Computed values

compound, symmetry, system, functional, remark, result
FeGa4, P4/mmm, -, r2SCAN meta-GGA, doubtful, ΔEf 0.02 eV/atom
Fe12Mn3Ni, Pm-3m, -, PBEsol+DMFT, -, maximum PM-phase persistent d-shell moment 3.023 μ_B; largest instantaneous d-shell magnetic moment 3.345 μ_B
PbHgSe2, P4/mmm, -, HSE06 hybrid DFT, -, density of electronic states g(E) within roughly 0.2 eV on either side of the Fermi level 0.211 states/eV per atom
AgMnS2, P63/mmc, -, PBEsol+DMFT, -, maximum PM-phase persistent d-shell moment 2.099 μ_B; largest instantaneous d-shell magnetic moment 2.552 μ_B
Pd5Ag2S, I4mm, -, DFT (PBEsol), -, density of electronic states g(E) within roughly 0.2 eV on either side of the Fermi level 0.401 states/eV per atom; G_Hill 37.12 GPa; Young's modulus (Voigt–Reuss–Hill average) 102.4 GPa; C11 159.0 GPa; C12 136.9 GPa; C13 110.8 GPa
Ge7S2Se2Te3, R-3m, -, DFT (PBEsol), doubtful: the gap is so narrow that the bands may be crossed or inverted, calculated minimum direct energy gap 0.046 eV
C8H7BrSe2, P-1, -, r2SCAN+D3(BJ), doubtful, hole effective mass mh* harmonically averaged over directions 1.865 m_e
PdGa5, I4/mcm, -, DFT-LDA, -, density of electronic states g(E) within roughly 0.4 eV on either side of the Fermi level 0.265 states/eV per atom
Cu2Ga2SeTe3, Amm2, -, DFT (PBEsol), doubtful: it relaxed to a cell whose proportions differ from the given one's by over 8%, density of electronic states g(E) within roughly 0.4 eV on either side of the Fermi level 0.202 states/eV per atom; relative energy vs. C2 ordering 57.66 meV atom⁻¹
Pd8InSn2, C2/m, lattice fixed to that of Au8InSn2, HSE06 hybrid DFT, -, calculated energy gap 0.00 eV
IrNi5, P-62m, "+1.5% biaxial strain in the (0001) plane, other dimensions held", r2SCAN meta-GGA, -, net magnetic moment μ 0.79 μ_B/atom
RbVBr6, F-43m, uniaxially strained by +4.5% along [001], HSE06 hybrid DFT, -, calculated minimum direct energy gap 1.288 eV
4H-SnS2, P63mc, at 4 GPa, r2SCAN+rVV10, -, median of the optical transition energies 5.704 eV
ScInCr2O8, P-3m1, -, r2SCAN meta-GGA, -, G_Hill 20.68 GPa; Young's modulus (Voigt–Reuss–Hill average) 52.51 GPa; C11 99.61 GPa; C12 47.20 GPa; C13 17.39 GPa
NbPd6Cu, Amm2, -, r2SCAN+SOC, -, density of electronic states g(E) within roughly 0.4 eV on either side of the Fermi level 0.691 states/eV per atom
Rh3NiAl4, P4/mmm, -, AM05, -, ΔEf -0.98 eV/atom
Pb4GeSi7, P3m1, -, MACE-MPA-0 (machine-learned potential), doubtful: it relaxed to a cell whose proportions differ from the given one's by over 8%, V/N 26.7 Å³/atom
PSO, I4/mmm, -, HSE06 hybrid DFT, doubtful: it includes the strain energy of another functional's geometry, ΔEf 0.00 eV/atom
PbS2, Fm-3m, -, DFT (PBEsol), -, V/N 24.5 Å³/atom
LaCN2Cl, P21/m, "-3.6% biaxial strain in the (001) plane, other dimensions held", HSE06@PBE, -, calculated minimum direct energy gap 5.501 eV
CoRh6Pd, P4/mmm, -, HISS, -, calculated energy gap 0.00 eV
cubic Laves phase ScAl2, -, -, AM05, -, V/N 17.8 Å³/atom
AmAs, R-3m, -, SCAN+rVV10, not the ground state; doubtful: it includes the strain energy of another functional's geometry, ΔEf -1.22 eV/atom
NbW7, P4/mmm, 4 GPa, OFR2, -, calculated energy gap 0.00 eV
TiMoTaO6, P-31c, +3% axial strain along [11-20] at fixed cross-section, PBEsol+DMFT, -, maximum PM-phase persistent d-shell moment 2.787 μ_B; largest instantaneous d-shell magnetic moment 2.957 μ_B
1T-HfS2, -, -, optB88-vdW, -, hole effective mass mh* harmonically averaged over directions 0.771 m_e
Mg4TiSnO8, P-1, "(001) biaxial strain, ε = -1.5%", DFT (PBEsol), doubtful, hole effective mass mh* harmonically averaged over directions 2.124 m_e
Co3Ge2S2, R-3m, -, r2SCAN meta-GGA, -, calculated energy gap 0.00 eV
MgLa2CoC, P4/mmm, 2 GPa, r2SCAN meta-GGA, -, (V − V0)/V0 -2.541 %
Pb5CdSe3Te3, P3m1, -, MACE-MPA-0 (machine-learned potential), -, bulk elastic modulus 41 GPa
AgBiTe2, P4/mmm, -, vdW-DF-cx, -, density of electronic states g(E) within roughly 0.4 eV on either side of the Fermi level 0.485 states/eV per atom; E − E(R-3m) 127.8 meV atom⁻¹
VCo4Ga3, Cmcm, 10 GPa, DFT (PBEsol), -, density of electronic states g(E) within roughly 0.4 eV on either side of the Fermi level 0.743 states/eV per atom; spin polarisation of the electronic states near the Fermi level 27.84 %; maximum spin magnetic moment on a single atom 0.515 μ_B